{"formula": "triclinic MnPF", "sg": "P-1", "xc": "r2SCAN + SOC", "magnetic anisotropy constant [MJ/m³]": 0.30, "magnetic anisotropy energy [meV per magnetic atom]": 0.091}
{"formula": "orthorhombic Ag3Zn5", "sg": "Cmmm", "xc": "r2SCAN meta-GGA", "shear modulus [GPa]": 22.2, "Young's modulus [GPa]": 62.1, "Poisson ratio": 0.40, "density [g/cm³]": 8.89, "hydrostatic bulk modulus [GPa]": 104, "universal anisotropy index": 16}
{"formula": "rhombohedral LaRuPd2Ga4", "sg": "R-3m", "case": "99Ru Mössbauer resonance", "xc": "r2SCAN meta-GGA", "isomer shift against Ru metal (Ru) [mm/s]": -0.61, "quadrupole coupling (Ru) [mm/s]": -0.05, "field gradient Vzz (Ru) [×10²¹ V/m²]": -0.67, "field gradient's asymmetry (Ru)": 0.00}
{"formula": "orthorhombic HfNbB2", "sg": "Amm2", "xc": "r2SCAN meta-GGA", "mean Bader charge (Hf) [e]": 1.49, "mean Bader charge (Nb) [e]": 0.88, "mean Bader charge (B) [e]": -1.18}
{"formula": "TiCoNiGa", "sg": "F-43m", "xc": "r2SCAN meta-GGA", "mean Bader basin volume (Ti) [Å³]": 9.4, "mean Bader basin volume (Co) [Å³]": 13.5, "mean Bader basin volume (Ni) [Å³]": 13.8, "mean Bader basin volume (Ga) [Å³]": 13.3}
{"formula": "Sb(SH)S", "sg": "Pnma", "xc": "r2SCAN+rVV10", "distance to the next valence band [eV]": 0.02}
{"formula": "tetragonal Ni2IrSi", "sg": "P4/mmm", "case": "193Ir Mössbauer resonance", "xc": "r2SCAN meta-GGA", "isomer shift against Ir metal (Ir) [mm/s]": 0.32}
{"formula": "tetragonal Ag2ZnBi", "sg": "P4/mmm", "xc": "r2SCAN meta-GGA", "mean Bader charge (Ag) [e]": -0.19, "mean Bader charge (Zn) [e]": 0.31, "mean Bader charge (Bi) [e]": 0.07}
{"formula": "tetragonal Cu4Zn3Al", "sg": "I4/mmm", "xc": "r2SCAN meta-GGA", "nearest neighbours (Cu–Zn) [Å]": 2.53, "nearest neighbours (Cu–Al) [Å]": 2.54}
{"formula": "Ca4MgAu5", "sg": "P4/mmm", "xc": "r2SCAN meta-GGA", "absorption of a small sphere in water (400 to 700 nm) [μm²/μm³]": 36, "absorption of a small sphere in water (700 to 1350 nm) [μm²/μm³]": 5.1}
{"formula": "CuPtSbS2", "sg": "Cmc21", "xc": "r2SCAN meta-GGA", "interband ε2 (0.5 eV)": 2.0, "interband ε2 (0.75 eV)": 10, "interband ε2 (1 eV)": 19, "interband ε2 (1.25 eV)": 16, "interband ε2 (1.5 eV)": 16, "interband ε2 (2 eV)": 14}
{"formula": "Hf3Ti4Sn2", "sg": "C2/m", "xc": "r2SCAN meta-GGA", "log moment slope with log volume": 3.73, "hydrostatic bulk modulus [GPa]": 112}